## rhombohedral KN3 (potassium azide) (#166), (11-20) surface, 6.2 Å film
r²SCAN results
computed lowest direct band-gap energy E_dir: 4.306 eV

## triclinic SnZnO2 (#2), (001) surface, 13.3 Å film
GGA-PBEsol results
computed lowest direct band-gap energy E_dir: 1.526 eV